Simulation summary

Formula & Symmetry & Theory & Hyperbolic spectral bandwidth Δ(ħω) [eV] & Interband ε$_2$ averaged over 800–2500 nm \\
\hline
Y$_2$Zn$_6$Al & C2/m, no. 12 & r2SCAN & 0.00 & 44 \\
Rb$_3$Ag$_2$CaBr$_9$ & P$\bar{3}$m1, no. 164 & r2SCAN+rVV10 & 0.00 & 7.6 \\
Ba$_3$Pd$_2$Au$_2$Ge$_4$ & Immm, no. 71 & r2SCAN & 0.00 & 24 \\
YGe2 & Cmmm & r2SCAN & 0.00 & 27 \\
Rh$_3$Sb & P6$_3$/mmc, no. 194 & r2SCAN & 0.00 & 42 \\
Mg$_5$Ag$_4$ & P6$_3$/mcm, no. 193 & r2SCAN & 0.00 & 57 \\
Nb4InC2S & P-6m2 & r2SCAN & 0.00 & 45 \\
Ba$_2$Sr$_2$Zn$_3$ & R$\bar{3}$m, no. 166 & r2SCAN & 0.00 & 31 \\
CaMg$_4$Ga$_2$ & Cmmm, no. 65 & r2SCAN & 0.00 & 32 \\
V6CS2 & C2/m & r2SCAN & 0.00 & 52 \\
Mg$_2$CoGa$_8$ & P4/mmm, no. 123 & r2SCAN & 0.00 & 80 \\
CaPtAuAl$_2$ & P4/nmm, no. 129 & r2SCAN & 0.00 & 49 \\
Y4SiI5 & C2/m & r2SCAN+rVV10 & 0.85 & 2.6 \\
Ca$_2$Cu$_4$AuGe$_3$ & P$\bar{4}$m2, no. 115 & r2SCAN & 0.00 & 36 \\
Y2Ir3ZnGa4 & P-4m2 & r2SCAN & 0.00 & 42 \\
NiAl$_2$Si & Pnma, no. 62 & r2SCAN & 0.00 & 42 \\
Sc3Rh2Pd & P4/mmm & r2SCAN & 0.00 & 35 \\
Ti$_2$V$_5$Mo$_4$ & C2/m, no. 12 & r2SCAN & 0.00 & 51 \\
Y$_6$BiSe$_3$S$_2$ & C2/m, no. 12 & r2SCAN & 0.00 & 28 \\
Mg$_3$Pd$_2$In$_4$ & C2/m, no. 12 & r2SCAN & 0.00 & 43 \\
Mg$_5$AuIn$_4$ & P4/mmm, no. 123 & r2SCAN & 0.00 & 34 \\
InTi$_3$S$_6$ & R$\bar{3}$, no. 148 & r2SCAN & 0.33 & 4.9 \\
Y$_4$CuAg$_3$ & P4/mmm, no. 123 & r2SCAN & 0.00 & 29 \\
CaCu5-type NdIr$_5$ & - & r2SCAN & 0.00 & 68 \\